Simulation summary

1. MoV2Si2 [P4/mbm]: rSCAN calculated E_gap 0.0 eV
2. rocksalt titanium monocarbide: AM05 calculated E_gap 0.0 eV
3. MgZn5Se6 [P3m1]: SOGGA calculated E_gap 1.3 eV
4. Rh2PtCuAl4 [C222]: HSE12s calculated E_gap 0.0 eV